Simulation summary

Formula, Space group, System, Theory, Work function [eV], measured
tantalum diphosphide, "C2/m, #12", (10-1) surface, r²SCAN, 5.3, -
Gd2Pt, "Pnma, #62", (011) surface, r²SCAN, 2.9, -
UCoNi, "Imma, #74", (110) surface, r²SCAN, 3.4, -
HfZr4C5, "I4/mmm, #139", (112) surface, GGA-PBEsol, 3.8, -
DyNb2Ga4, "I4/mmm, #139", (101) surface, r²SCAN, 4.5, -
Y2Rh3Al, R-3m, (01-12) surface, r2SCAN+rVV10, 3.7, -
Zr4PdCd, P4/mmm, (103) surface, GGA-PBEsol, 4.0, -
MgCo6Ge6, "P6/mmm, #191", "(11-20) surface, non-spin-polarized", r²SCAN, 3.9, -
Fe6CoGe, "R-3m, #166", (11-20) surface, r²SCAN, 4.8, -
La6Ir2Cu, "P-31m, #162", (10-11) surface, GGA-PBEsol, 2.8, -
CaB6, Pm-3m, (211) surface, GGA-PBEsol, 4.2, CaB6 (Pm-3m): work function = 2.86 eV (Richardson constant 2.6 A/cm2K2)
Hf3SnN, "Cmcm, #63", (011) surface, LDA, 3.9, -
LiNi4Cu7, P-1, "(120) surface, no spin", RPBE, 4.5, -
Y3Pd4Ga7, "C2/m, #12", (001) surface, r2SCAN+rVV10, 4.1, -
Sc2Zr3N4, "C2/m, #12", (001) surface, r²SCAN, 3.5, -
Ti5Si4, "Pnma, #62", (101) surface, GGA-PBEsol, 4.1, -